Simulation summary

Mg<sub>2</sub>IrCu<sub>3</sub> (space group R-3m), neutral B interstitial, pure-element reservoirs, 24-atom supercell by r2SCAN -> ΔE<sub>f</sub> 0.95 eV
(010)-oriented InGaPAs surface (space group Pmm2), 10.2 Å thick film by PET-OMAD-S (machine-learned potential) -> specific surface energy 0.64 J/m^2
CuTeSe (space group P2<sub>1</sub>3) by rev-vdW-DF2 -> average DOS within approximately ±0.4 eV of the Fermi level 0.616 states/eV per atom
CuAsO<sub>4</sub> (space group C2/c), N at the O position (site 2 of 2), 6.25% N-doped by PBEsol -> M<sub>tot</sub> per cell 1 Bohr magnetons, maximum site-projected spin moment 0.626 Bohr magnetons
Ta2Mn3Ge (space group R-3m) by r2SCAN -> average DOS within approximately ±0.4 eV of the Fermi level 0.714 states/eV per atom, degree of spin polarisation around E<sub>F</sub> 5.95 %, maximum site-projected spin moment 2.051 Bohr magnetons
(010)-oriented ZnGaNO surface (space group Pmc2<sub>1</sub>), 5.6 Å thick film by PBEsol -> valence band maximum below the vacuum level 5.99 eV
Cd<sub>4</sub>Se<sub>3</sub>Te (space group Cm) by LDA (remark: doubtful: it includes the strain energy of another functional's geometry) -> formation enthalpy -0.46 eV/atom
(010)-oriented Mn<sub>2</sub>Fe<sub>2</sub>Co surface (space group Fmmm), 3.9 Å thick film by r2SCAN (remark: doubtful) -> specific surface energy 1.97 J/m^2
Na<sub>2</sub>H<sub>4</sub>NiSe<sub>2</sub>O<sub>10</sub> (space group P-1), P at the O position (site 4 of 5), substituted fraction x = 1/20 by HSE06 -> ΔE<sub>sub</sub> 4.57 eV
CaAl2O4 (space group P21/m), Na substituting for Al (site 1 of 2), 1 in 8 by LDA (remark: doubtful: it includes the strain energy of another functional's geometry) -> ΔE<sub>sub</sub> 8.67 eV
2H-MoS<sub>2</sub>, Zn at the Mo position, substituted fraction x = 1/18 by r2SCAN+rVV10 -> ΔE<sub>sub</sub> 5.35 eV
RuRh3 (space group I4/mmm), (100) surface, 7.5 Å film by r2SCAN -> specific surface energy 2.84 J/m^2